transition-state theory on optB88-vdW//r²SCAN+rVV10 gives tricarbonyl(trimethylenemethane)ruthenium adsorbed on amorphous HfO2 surface bearing 6.7 OH groups per nm² (surface cell area 1.19 nm²) (remark: not checked against measurements; one patch of a glass that a learned potential made) an Arrhenius Ea for molecular desorption at 250 °C of 0.84 eV, a log10 of the molecular desorption rate constant in s⁻¹ at 150 °C of 7.0, a log10 of the molecular desorption rate constant in s⁻¹ at 250 °C of 8.9, a log10 of the molecular desorption rate constant in s⁻¹ at 350 °C of 10.2 and a log10 of the molecular desorption rate constant in s⁻¹ at 450 °C of 11.1.
transition-state theory on HSE06-D3(BJ)//r²SCAN+rVV10 gives RuO4 adsorbed on dried amorphous SiO2, with strained, exposed Si and 1.4 free OH per nm² (1.45 nm² cell) (remark: not checked against measurements; one patch of a glass that a learned potential made; the slab has a lower form) an Arrhenius Ea for molecular desorption at 250 °C of 0.62 eV, a log10 of the molecular desorption rate constant in s⁻¹ at 150 °C of 9.3, a log10 of the molecular desorption rate constant in s⁻¹ at 250 °C of 10.7, a log10 of the molecular desorption rate constant in s⁻¹ at 350 °C of 11.7 and a log10 of the molecular desorption rate constant in s⁻¹ at 450 °C of 12.3.
transition-state theory on optB88-vdW//r²SCAN+rVV10 gives H2 adsorbed on a full inhibitor layer of butylphosphonic acid (bound by BuPO3H2 + OH* → PC4H10O3* + H2O; 4.5 per nm²) on hydroxylated monoclinic ZrO2(-111), with 4.5 bridging OH per nm² (1.33 nm² cell) (remark: r2SCAN+rVV10 missed its lab check on layers' densities and losses; the reference surface relaxed to a lower form) an Arrhenius Ea for molecular desorption at 250 °C of 0.01 eV, a log10 of the molecular desorption rate constant in s⁻¹ at 150 °C of 11.5, a log10 of the molecular desorption rate constant in s⁻¹ at 250 °C of 11.5, a log10 of the molecular desorption rate constant in s⁻¹ at 350 °C of 11.5 and a log10 of the molecular desorption rate constant in s⁻¹ at 450 °C of 11.5.
transition-state theory on r²SCAN+rVV10 predicts that bis(diethylamino)silane adsorbed on bare W(110) (1.13 nm² cell) (remark: crowded by its periodic images) has an Arrhenius Ea for molecular desorption at 250 °C of 4.04 eV, a log10 of the desorption prefactor of the molecularly adsorbed species in s⁻¹ at 250 °C of 20.8, a log10 of the molecular desorption rate constant in s⁻¹ at 150 °C of -27.4, a log10 of the molecular desorption rate constant in s⁻¹ at 250 °C of -18.1, a log10 of the molecular desorption rate constant in s⁻¹ at 350 °C of -11.9 and a log10 of the molecular desorption rate constant in s⁻¹ at 450 °C of -7.4.
transition-state theory on rev-vdW-DF2//r²SCAN+rVV10 gives (1,3-cyclohexadiene)(p-cymene)ruthenium adsorbed on amorphous Si3N4 with 4.3 NH2 and 4.3 NH per nm² (1.16 nm² cell) (remark: not checked against measurements; one patch of a glass that a learned potential made; the slab has a lower form) an Arrhenius Ea for molecular desorption at 250 °C of 0.78 eV, a log10 of the molecular desorption rate constant in s⁻¹ at 150 °C of 9.0, a log10 of the molecular desorption rate constant in s⁻¹ at 250 °C of 10.8, a log10 of the molecular desorption rate constant in s⁻¹ at 350 °C of 12.0 and a log10 of the molecular desorption rate constant in s⁻¹ at 450 °C of 12.9.
transition-state theory on optB88-vdW//r²SCAN+rVV10 predicts that Mo(C6H6)2 adsorbed on amorphous Al2O3 surface bearing 7.2 OH groups per nm² (surface cell area 1.11 nm²) (remark: not checked against measurements; a structure isn't fully relaxed; one patch of a glass that a learned potential made; the slab has a lower form) has an Arrhenius Ea for molecular desorption at 250 °C of 0.92 eV, a log10 of the molecular desorption rate constant in s⁻¹ at 150 °C of 5.5, a log10 of the molecular desorption rate constant in s⁻¹ at 250 °C of 7.6, a log10 of the molecular desorption rate constant in s⁻¹ at 350 °C of 9.0 and a log10 of the molecular desorption rate constant in s⁻¹ at 450 °C of 10.0.
transition-state theory on rev-vdW-DF2//r²SCAN+rVV10 predicts that WCl5 adsorbed on bare Ru(0001) slab (surface cell area 1.01 nm²) (remark: this method missed its lab check on desorption) has an Arrhenius Ea for molecular desorption at 250 °C of 4.63 eV, a log10 of the molecular desorption rate constant in s⁻¹ at 150 °C of -36.5, a log10 of the molecular desorption rate constant in s⁻¹ at 250 °C of -26.0, a log10 of the molecular desorption rate constant in s⁻¹ at 350 °C of -18.8 and a log10 of the molecular desorption rate constant in s⁻¹ at 450 °C of -13.7.
transition-state theory on optB88-vdW//r²SCAN+rVV10 predicts that MoO2Br2 adsorbed on amorphous WO3 with 4.1 OH per nm² (a model of tungsten's native oxide) (1.46 nm² cell) (remark: not checked against measurements; one patch of a glass that a learned potential made) has an Arrhenius Ea for molecular desorption at 250 °C of 0.71 eV, a log10 of the molecular desorption rate constant in s⁻¹ at 150 °C of 8.7, a log10 of the molecular desorption rate constant in s⁻¹ at 250 °C of 10.4, a log10 of the molecular desorption rate constant in s⁻¹ at 350 °C of 11.5 and a log10 of the molecular desorption rate constant in s⁻¹ at 450 °C of 12.2.
transition-state theory on rev-vdW-DF2//r²SCAN+rVV10 predicts that 1,3-diisopropylimidazol-2-ylidene adsorbed on bare Mo(110) slab (surface cell area 1.12 nm²) (remark: this method missed its lab check on desorption) has an Arrhenius Ea for molecular desorption at 250 °C of 3.54 eV, a log10 of the molecular desorption rate constant in s⁻¹ at 150 °C of -22.8, a log10 of the molecular desorption rate constant in s⁻¹ at 250 °C of -14.7, a log10 of the molecular desorption rate constant in s⁻¹ at 350 °C of -9.2 and a log10 of the molecular desorption rate constant in s⁻¹ at 450 °C of -5.3.
transition-state theory on rev-vdW-DF2//r²SCAN+rVV10 gives MoO2Cl2 adsorbed on a full inhibitor layer of ethanol (bound by EtOH → C2H5O* + ½ H2; 6.7 per nm²), less one molecule per cell, on bare TiN(100) surface (surface cell area 1.78 nm²) (remark: not checked against measurements; with estimated vibrations) an Arrhenius Ea for molecular desorption at 400 °C of 3.30 eV, a log10 of the molecular desorption rate constant in s⁻¹ at 250 °C of -12.7, a log10 of the molecular desorption rate constant in s⁻¹ at 400 °C of -5.6 and a log10 of the molecular desorption rate constant in s⁻¹ at 550 °C of -1.1.
transition-state theory on rev-vdW-DF2//r²SCAN+rVV10 gives bis(ethylcyclopentadienyl)ruthenium adsorbed on a full inhibitor layer of aniline (bound by aniline → C6H6N* + ½ H2; 3.4 per nm²), less one molecule per cell, on bare WC(0001), ending in W (surface cell area 0.88 nm²) (remark: not checked against measurements; crowded by its periodic images; with estimated vibrations) an Arrhenius Ea for molecular desorption at 250 °C of 1.10 eV, a log10 of the molecular desorption rate constant in s⁻¹ at 150 °C of 5.1, a log10 of the molecular desorption rate constant in s⁻¹ at 250 °C of 7.7 and a log10 of the molecular desorption rate constant in s⁻¹ at 350 °C of 9.3.
transition-state theory on r²SCAN+rVV10 predicts that tetrakis(dimethylamido)hafnium adsorbed on a full inhibitor layer of (dimethylamino)trimethylsilane (bound by SiMe3(NMe2) + H* → SiC3H9* + C2H7N; 2.7 per nm²) on Mo native oxide, modeled as a-MoO3 with 4.1 OH/nm² (surface cell area 1.46 nm²) (remark: not checked against measurements; one patch of a glass that a learned potential made; with estimated vibrations) has an Arrhenius Ea for molecular desorption at 250 °C of 0.69 eV, a log10 of the desorption prefactor of the molecularly adsorbed species in s⁻¹ at 250 °C of 19.1, a log10 of the molecular desorption rate constant in s⁻¹ at 150 °C of 10.8 and a log10 of the molecular desorption rate constant in s⁻¹ at 250 °C of 12.4.
transition-state theory on r²SCAN+rVV10 gives bis(ethylcyclopentadienyl)ruthenium adsorbed on a full inhibitor layer of methanethiol (bound by MeSH → CH3S* + ½ H2; 6.1 per nm²), less one molecule per cell, on bare Cu(111) slab (surface cell area 1.48 nm²) (remark: not checked against measurements; the inhibitors move aside, over an unknown barrier; with estimated vibrations) an Arrhenius Ea for molecular desorption at 250 °C of 0.79 eV, a log10 of the desorption prefactor of the molecularly adsorbed species in s⁻¹ at 250 °C of 18.2, a log10 of the molecular desorption rate constant in s⁻¹ at 150 °C of 8.8, a log10 of the molecular desorption rate constant in s⁻¹ at 250 °C of 10.6 and a log10 of the molecular desorption rate constant in s⁻¹ at 350 °C of 11.8.
transition-state theory on rev-vdW-DF2//r²SCAN+rVV10 gives aniline adsorbed on bare NiSi(010), in the setting Pnma, whose b is the shortest axis (1.13 nm² cell) (remark: not checked against measurements; the slab has a lower form) an Arrhenius Ea for molecular desorption at 250 °C of 1.89 eV, a log10 of the molecular desorption rate constant in s⁻¹ at 150 °C of -2.4, a log10 of the molecular desorption rate constant in s⁻¹ at 250 °C of 1.9, a log10 of the molecular desorption rate constant in s⁻¹ at 350 °C of 4.8 and a log10 of the molecular desorption rate constant in s⁻¹ at 450 °C of 6.9.
transition-state theory on ωB97M-V//r²SCAN+rVV10 gives (1-ethyl-1,4-cyclohexadiene)(ethylbenzene)ruthenium adsorbed on amorphous Ta2O5 surface bearing 4.7 OH groups per nm² (surface cell area 1.27 nm²) (remark: not checked against measurements; one patch of a glass that a learned potential made; the slab has a lower form) an Arrhenius Ea for molecular desorption at 250 °C of 1.48 eV, a log10 of the molecular desorption rate constant in s⁻¹ at 150 °C of 0.8, a log10 of the molecular desorption rate constant in s⁻¹ at 250 °C of 4.2, a log10 of the molecular desorption rate constant in s⁻¹ at 350 °C of 6.5 and a log10 of the molecular desorption rate constant in s⁻¹ at 450 °C of 8.1.
transition-state theory on r²SCAN+rVV10 gives tetraisopropoxohafnium adsorbed on bare C54-TiSi2(001) (1.57 nm² cell) (remark: not checked against measurements; includes a rearrangement of the surface; the slab has a lower form) an Arrhenius Ea for molecular desorption at 250 °C of 4.12 eV, a log10 of the desorption prefactor of the molecularly adsorbed species in s⁻¹ at 250 °C of 23.2, a log10 of the molecular desorption rate constant in s⁻¹ at 150 °C of -25.9, a log10 of the molecular desorption rate constant in s⁻¹ at 250 °C of -16.5, a log10 of the molecular desorption rate constant in s⁻¹ at 350 °C of -10.1 and a log10 of the molecular desorption rate constant in s⁻¹ at 450 °C of -5.5.